Ca2Br3Cl (space group Pm) by DFT-PBEsol → mean Br–neighbor distance (3 nearest neighbors) 2.873 Å, mean Cl–neighbor distance (3 nearest neighbors) 2.735 Å